Simulation summary

amorphous SiO2, reaction Si-O + HCl → Si-Cl + H-O of one molecule with one Si-O bond, at one 1.62 Å bond picked as typical, with the attacked Si bonded to 4 O, and the leaving O to 2 Si at an angle of 140° to the bond, at the transition state / r²SCAN+rVV10 (remark: a learned potential made the glass; the attacked bond doesn't fully break) / Bader charge of the attacked Si: 3.19 e / Bader charge of the leaving O: -1.50 e / Bader charge of the molecule's Cl: -0.75 e / Bader charge of the transferred H: 0.66 e
isolated neutral B–In atom pair, lowest state found, impact parameter b = 0, vs. E<sub>cm</sub> / scalar-relativistic r²SCAN (remark: not checked against measurements) / distance of closest approach (at 1000 eV): 0.3954 Å / distance of closest approach (at 3000 eV): 0.2509 Å
Nb2GaC MAX phase in P63/mmc, r2SCAN structure / LAK + Boltzmann transport with a constant mean free path (remark: the same calculation in r2SCAN missed its lab check; so anisotropic that a polycrystal's value can lie far from the mean) / apparent carrier density from the size of the mean Hall coefficient at 295 K: 16.3 ×10²² cm⁻³ / Hall mobility at 295 K per nm of mean free path: 0.286 cm²/(V s)
rutile germanium(IV) oxide, (Va<sub>O</sub> + Al<sub>Ge</sub>) complex, charge -1, atom: O with 1 Al at 1.86 Å and 2 Ge at 1.87 to 1.89 Å, 1.9 Å from the defect / HSE06 ΔSCF on r²SCAN geometries (remark: such values missed their lab check) / core-level O 1s binding-energy shift (relative to the perfect crystal): -0.54 eV
2H-tungsten(IV) selenide, point defect O<sub>Se</sub>, 2H polytype, at the measured lattice, charge 0, C3v symmetry, atom: the defect's O, with 3 W as neighbours / DFT (r2SCAN) / single-atom (Einstein) wavenumber (stiffest axis, with all other atoms held): 512 cm-1 / single-atom (Einstein) wavenumber (middle axis, with all other atoms held): 478 cm-1 / single-atom (Einstein) wavenumber (softest axis, with all other atoms held): 475 cm-1
bond scission of adsorbed AlH<sub>2</sub>F that gives AlHF* and H* on rhodium (111) / harmonic transition-state theory on RPBE//rev-vdW-DF2 (remark: a bond is so stretched that an adsorbate may be little more than its pieces) / log10 of the backward rate constant in s⁻¹ (300 °C, per site at unit coverages): 12.7
amorphous HfO2 with 6.7 OH per nm², reaction O-H* + Hf(MeCp)2Me(OMe) → O-Hf(MeCp)2(OMe)* + CH4 (Hf(MeCp)2Me(OMe) = methoxo(methyl)bis(methylcyclopentadienyl)hafnium) at a full inhibitor layer of butylphosphonic acid (bound by BuPO3H2 + OH* → PC4H10O3* + H2O; 3.3 per nm²), less one molecule per cell,, 1.19 nm² cell / rev-vdW-DF2//r²SCAN+rVV10 (remark: not checked against measurements; a product has no bond to the surface, and might desorb; a surface atom is drawn up, over an unknown barrier; one patch of a glass that a learned potential made; the separated products may be too high) / reaction energy (from the separated reactants to the separated products): -1.75 eV
the reaction CH3C(CH)N* + O* → CH3C(C)N* + OH* on Mo(321) / optB88-vdW//rev-vdW-DF2 (remark: the same calculation in rev-vdW-DF2 missed its lab check) / activation barrier from the separately adsorbed reactants: 1.46 eV